First-principles data

crystal; space group; theory; shear modulus [GPa]; Young's modulus [GPa]; Poisson ratio; density [g/cm³]; hydrostatic bulk modulus [GPa]; universal anisotropy index
AuPd5Sc6; Cmmm; DFT-r2SCAN; 38.9; 105; 0.35; 7.62; 120; 0.08
B4BaSe7; Pmn21; DFT-r2SCAN; 42.6; 102; 0.20; 5.10; 55.8; 0.17
MnTiTe3; R-3; r2SCAN+rVV10; 25.3; 64.7; 0.28; 6.12; 49.3; 0.31
Cu2Fe7Sc3; R-3m; DFT-r2SCAN; 53.3; 139; 0.30; 6.33; 117; 0.21